{"formula": "SrAg2GeS4", "sg": "No. 23", "xc": "HSE", "calculated energy band gap [eV]": 1.41, "observed": "SrAg2GeS4 (tetragonal): band gap 1.73 eV"}
{"formula": "Zr2TiGeO8", "sg": "Cmmm", "xc": "TASK", "calculated energy band gap [eV]": 2.74}
{"formula": "Na2Li2PbSb2", "sg": "No. 166", "xc": "HSE", "calculated energy band gap [eV]": 1.11}
{"formula": "Sc5Ru4Au", "sg": "P4/mmm", "case": "(110) surface, 9.1 Å film", "xc": "r2SCAN-L", "calculated energy band gap [eV]": 0.00}
{"formula": "RaCa2Sb2(10-11) surface", "sg": "No. 164", "case": "thickness t = 11.9 Å", "xc": "SCAN", "calculated energy band gap [eV]": 1.58}
{"formula": "Pb2CdSeTe2(010) surface", "sg": "No. 44", "case": "thickness t = 6.2 Å", "xc": "HISS+SOC", "calculated energy band gap [eV]": 1.05}
{"formula": "Sc2Rh4Ag2B", "sg": "No. 139", "xc": "HSE", "calculated energy band gap [eV]": 0.00}
{"formula": "Pd2Bi", "sg": "No. 189", "xc": "GGA-PBEsol", "calculated energy band gap [eV]": 0.00, "observed": "Pd2Bi (B8_1, P63/mmc): band gap 0 eV (a metal, no gap)"}
{"formula": "CoPtNi2Al2", "sg": "P4mm", "case": "(110) surface, 8.0 Å film", "xc": "HSE12s", "calculated energy band gap [eV]": 0.00}
{"formula": "Ti5TaCo4", "sg": "P4/mmm", "xc": "r²SCAN", "calculated energy band gap [eV]": 0.00}
{"formula": "Sm2CrMoO8", "sg": "No. 119", "xc": "HSE12s", "calculated energy band gap [eV]": 0.00}
{"formula": "CsLiHgF6", "sg": "No. 149", "xc": "MS-PBEl", "calculated energy band gap [eV]": 0.00}
{"formula": "Rh5Cu", "sg": "No. 123", "xc": "WC", "calculated energy band gap [eV]": 0.00}
{"formula": "Rh4Pt5Zn", "sg": "P4/mmm", "case": "(110) surface, 7.7 Å film", "xc": "HSE", "calculated energy band gap [eV]": 0.00}
{"formula": "Ti2ZrMoSe8", "sg": "No. 12", "case": "2D sheet, 2L", "xc": "HSEsol", "calculated energy band gap [eV]": 0.00}
{"formula": "PtZn3", "sg": "No. 59", "xc": "r2SCAN+SOC", "calculated energy band gap [eV]": 0.00}
{"formula": "Sc2Se", "sg": "P63/mmc", "case": "(10-11) surface, 8.9 Å film", "xc": "HSE", "calculated energy band gap [eV]": 0.00}
{"formula": "Ir5Al6(001) surface", "sg": "No. 71", "case": "thickness t = 19.0 Å", "xc": "SOGGA", "calculated energy band gap [eV]": 0.00}
{"formula": "dehydroxylated pyrophyllite (Al2Si4O11)", "sg": "P-1", "case": "sheet, 1 layer", "xc": "TASK", "remark": "doubtful: the result may have an error that comes from the set-up or the analysis", "calculated energy band gap [eV]": 7.10}
{"formula": "In4GeS3(100) surface", "sg": "No. 139", "case": "thickness t = 13.9 Å", "xc": "HSE", "calculated energy band gap [eV]": 0.00}
{"formula": "RuB(11-20) surface", "sg": "No. 187", "case": "thickness t = 8.5 Å", "xc": "HSE", "calculated energy band gap [eV]": 0.00}
{"formula": "Y2Hf2Ir3(10-11) surface", "sg": "No. 166", "case": "thickness t = 7.8 Å", "xc": "HSE", "calculated energy band gap [eV]": 0.00}
{"formula": "PtAgCu5Al(11-20) surface", "sg": "No. 160", "case": "thickness t = 6.2 Å", "xc": "HSE", "calculated energy band gap [eV]": 0.00}
{"formula": "Au2InBi", "sg": "No. 187", "xc": "optB88-vdW", "calculated energy band gap [eV]": 0.00}
{"formula": "La2AgSi", "case": "(010) film, about 9 Å thick (on the ordered crystal's own axes)", "xc": "DFT-LDA", "calculated energy band gap [eV]": 0.00}
{"formula": "Ce2Si7", "sg": "Cmmm", "case": "(110) surface, 17.1 Å film", "xc": "r²SCAN", "calculated energy band gap [eV]": 0.00}
{"formula": "BaSe2", "sg": "No. 15", "xc": "optB88-vdW", "calculated energy band gap [eV]": 0.59}
{"formula": "KClF2", "sg": "No. 166", "xc": "r²SCAN", "calculated energy band gap [eV]": 3.72}
{"formula": "Li3AcBi2", "sg": "P-3m1", "case": "(11-20) surface, 4.8 Å film", "xc": "HSE", "calculated energy band gap [eV]": 1.20}
{"formula": "ScNi4As2", "sg": "P42/mnm", "xc": "PBEsol+DMFT", "calculated energy band gap [eV]": 0.00}
{"formula": "AgCrTe2(10-10) surface", "sg": "No. 166", "case": "thickness t = 5.7 Å", "xc": "HSE", "calculated energy band gap [eV]": 0.00}
{"formula": "Mg2ZrTi", "case": "(110) film, about 8 Å thick, with Ag for the outermost Mg", "xc": "DFT-LDA", "calculated energy band gap [eV]": 0.00}